formula; symmetry; case; theory; atomic volume [Å³/atom]
NbPSe4; Cmmm; -; PET-MAD-S 1.6 (machine-learned potential); 23.1
Co3Fe2Pt; Cmmm; uniaxial strain ∥ [001]: -3%; EAM (force field); 11.4
WMoSe4; P-3m1; at 3 GPa; GFN1-xTB (tight binding); 18.3
ordered Mg0.4Zn0.6O; Imm2; (001) in-plane biaxial strain of +0.5%; GGA-PBEsol; 11.9
ordered Sn0.25Ge0.25Si0.5N; I-4; -; GGA-PBE; 12.9
Ga3AlAs4; P3m1; -; GGA-PBEsol; 23.0
CHfNTi; P4/mmm; (001) in-plane biaxial strain of +2.25%; WC; 11.2
Cl10CoCs6Zn; I-42m; -; PET-OMat-S (machine-learned potential); 36.6